First-principles data

Within r²SCAN+rVV10, Sr on the Rb site ($\mathrm{Sr_{Rb}}$) in Rb$_2$Ag$_2$HfS$_4$ (C222) (site fraction 1/8) (remark: doubtful) is found to have a net spin magnetic moment per cell of 0.247 Bohr magnetons and a largest local spin magnetic moment μ$_{spin}$ of 0.026 Bohr magnetons.
A neutral Al-site vacancy ($\mathrm{V_{Al}}$) (site 1 of 3) in InAl$_3$N$_3$P (Pm) (32-atom simulation cell) was studied in r2SCAN, where its net spin magnetic moment per cell equals 1 Bohr magnetons and its largest local spin magnetic moment μ$_{spin}$ equals 0.598 Bohr magnetons.
Within rSCAN, Zn on the Li site ($\mathrm{Zn_{Li}}$) in LiBaSb (P6$_3$/mmc) (site fraction 1/8) (remark: doubtful: the moment doesn't fit the electron count, so bands are partly filled on this k-mesh) is found to have a net spin magnetic moment per cell of 0.751 Bohr magnetons and a largest local spin magnetic moment μ$_{spin}$ of 0.061 Bohr magnetons.
Within r2SCAN, a neutral In vacancy (site 6 of 8) in In8P5As3 (P3m1) (48-atom cell) (remark: doubtful: the moment doesn't fit the electron count, so bands are partly filled on this k-mesh) is found to have a net spin magnetic moment per cell of 2.002 Bohr magnetons and a largest local spin magnetic moment μ$_{spin}$ of 0.327 Bohr magnetons.